Computed values

1. CdCu2S3SiTe in No. 8, As substituting for S (As_S) (site 1 of 2), 1 in every 12 substituted: DFT-r2SCAN lattice constant a 8.049 Å, lattice constant b 7.888 Å, lattice constant c 6.622 Å, mean distance from the doped site to its 4 nearest neighbours 2.387 Å, change in volume per atom 0.978 %